Simulation summary

When a surface Hf atom (bonded to 6 O, and to Cl of the adsorbate; 1.2 Å below the adsorbate-free surface's top heavy atom) beside the adsorbed product of the step O-H* + Si2Cl6 → O-Si(SiCl3)Cl2* + HCl (SiCl3 = trichlorosilyl) on hydroxylated monoclinic HfO2(001) surface (7.6 bridging OH/nm²) (surface coverage 0.95 nm⁻²) is calculated with r2SCAN ΔSCF on r2SCAN+rVV10 geometries (remark: its lab check passed, but had no case like this; its calibration, in a metal, may not carry over; the product may have lower forms; less sure for a transition metal in a compound), the Hf 4f7/2 BE (vs. E_vac of the adsorbate-free surface, one-point calibration to experiment) is 21.78 eV.